Crystal & Space group & Method & Result \\
\hline
Sc12MgAl3 & P4/mmm & r2SCAN & E$_{form}$ -0.18 eV atom⁻¹ \\
GaBaGeH & P3m1 & r2SCAN shifted to the HSE06 gap & calculated E$_{onset}$ − E$_g$ 0.03 eV; absorption threshold for vertical transitions at α = 10 μm⁻¹ 1.48 eV; α at 589 nm (direct transitions only) 23 per μm; ideal solar cell efficiency η (thickness L = 0.5 μm, direct absorption) 27.6 % \\
Ti$_{10}$GeSb$_6$ & P$\bar{3}$1m & r2SCAN & density of states at the Fermi level with spin-orbit coupling 0.68 per eV per atom \\
SrPdVO5 & P-1 & r2SCAN & number of 4d electrons per palladium atom in filled states 8.2; centre of gravity of the occupied Pd 4d states with respect to the top of the valence band -2.81 eV; number of 3d electrons per vanadium atom in filled states 3.0; centre of gravity of the occupied V 3d states with respect to the top of the valence band -4.15 eV; number of 2p electrons per oxygen atom in filled states 4.9; centre of gravity of the occupied O 2p states with respect to the top of the valence band -3.26 eV \\
Bi$_3$SnPt$_4$Ba$_2$ & P$\bar{4}$m2 & r2SCAN+rVV10 & number of 5p electrons per barium atom in filled states 6.0; centroid of the occupied Ba 5p PDOS (E$_F$ = 0) -13.63 eV; number of 5d electrons per platinum atom in filled states 9.2; centroid of the occupied Pt 5d PDOS (E$_F$ = 0) -3.16 eV; number of 5s electrons per tin atom in filled states 1.6; centroid of the occupied Sn 5s PDOS (E$_F$ = 0) -7.48 eV \\
Zr$_3$Sc & Pmm2 & r2SCAN & unscreened free-electron (Drude) plasma energy 3.04 eV; smallest principal Drude plasma energy ħω_p 2.39 eV; lowest plasmon energy 7.23 eV; α$_s$ (opaque sample) 39 %; daylight transmission at 10 nm thickness 17 %; energy width ΔE of the hyperbolic window 0.00 eV \\
RuAl4 & Cm & r2SCAN & C$_{44}$ 75.7 GPa; C$_{55}$ 65.6 GPa; C$_{66}$ 52.8 GPa; C$_{15}$ -0.6 GPa; C$_{25}$ 4.6 GPa; C$_{35}$ 12.7 GPa \\
NiMgCa$_2$Sr & P4/mmm & r2SCAN & bulk modulus 28 GPa \\
ScPt5B & P4/mmm & r2SCAN & Pt–B nearest-neighbor distance 2.35 angstrom; Sc–Pt nearest-neighbor distance 2.72 angstrom \\
CuInHfTe2Se & Cmcm & r2SCAN+rVV10 & K/G 1.45; v$_l$ 3.22 km s⁻¹; shear wave velocity 1.93 km s⁻¹; mean sound velocity v$_m$ 2.13 km s⁻¹; Debye temperature T$_D$ 217 K; minimum lattice contribution to the thermal conductivity 0.46 W/mK \\
LiBaPrO3 & P21/m & r2SCAN & E$_{form}$ -2.88 eV atom⁻¹ \\
Rh$_2$BaGeAs & I4mm & r2SCAN & As quadrupolar coupling constant C$_Q$ (absolute value) 22.4 MHz; highest nuclear quadrupole resonance frequency of arsenic 11.2 MHz \\